First-principles data

triclinic C16H4Cl4N4 (P-1, #2), +0.5% isotropic strain within the (010) plane / r²SCAN+D3(BJ) (remark: doubtful) / effective mass of electrons: 4.80 mₑ
In3AlNP3 (P3m1) / MACE-MPA-0 (machine-learned potential) / elastic stiffness coefficient c44: 29.03 GPa / ν (Hill average): 0.309 / Vickers hardness predicted by an empirical model: 5.178 GPa / isotropic aggregate VP: 5.249 km/s / transverse acoustic velocity vT in polycrystalline form: 2.758 km/s / θD^el: 327.6 K
chloranil (C6Cl4O2), -1.5% isotropic strain within the (001) plane / r²SCAN+D3(BJ) / computed Eg^dir: 1.589 eV
montroydite (mercury monoxide) / GLLB-SC / effective mass of electrons: 1.64 mₑ